{"formula": "orthorhombic PbRuSe4", "sg": "#65", "xc": "HSE06 hybrid DFT", "largest spin moment on one atom [μB]": 1.374}
{"formula": "trigonal Te", "sg": "P3221", "xc": "r2SCAN meta-GGA", "lowest optical phonon at the zone centre (negative if imaginary) [cm⁻¹]": 82.11}